Simulation summary

LC-ωPBE run on Cs2Cd2OSe2 (No. 12), P_Se center, site fraction 1/8 finished: calculated energy separation between the highest filled and lowest empty states = 5.835 eV, total spin moment per cell = 1 μB, largest local spin magnetic moment μ_spin = 0.511 μB
PBEsol run on BaSr8As6 (barium strontium arsenide) (No. 148) finished: shear modulus (VRH average) = 16.99 GPa, Young's modulus (Voigt–Reuss–Hill average) = 43.76 GPa, C11 = 67.72 GPa, C12 = 30.02 GPa
PBEsol run on intermetallic Rh5In6 (No. 71), Pb_In center (12-fold site), 8.33% Pb-doped finished: DOS within ~0.4 eV of E_F = 0.448 states/eV per atom
r2SCAN run on ZrFeSb (P63mc) finished: length of lattice vector a = 4.405 angstrom, c lattice constant = 6.725 angstrom, theoretical density = 7.898 g/cm3, average nearest-neighbor distance = 2.665 angstrom, minimum interatomic distance = 2.628 angstrom
r2SCAN run on intermetallic YSc2Al6 (No. 191), (10-10) surface plane, 6.7 Å thick film finished: work function φ = 4.45 eV
SOGGA run on Hf3Zr5N8 (R-3m) finished: DOS within ~0.4 eV of E_F = 0.307 states/eV per atom
WC run on SrCuRhSb2 (strontium copper rhodium antimonide) (No. 129), (100) surface plane, 9.1 Å thick film finished: work function φ = 3.80 eV
HSE06 run on La5AgZn4, (110) film, about 8 Å thick, with Li for the outermost Ag finished: calculated E_gap = 0.00 eV